Calculated properties

According to r²SCAN+rVV10, substitutional copper on the titanium site (Cu_Ti) in BeTi [#221] (1 in every 32 substituted) has a substitutional energy of 1.00 eV.

According to HSE06+D3(BJ), substitutional gallium on the vanadium site (Ga_V) in HfVS4 [#164] (1 in every 6 substituted) has a substitutional energy of 2.17 eV.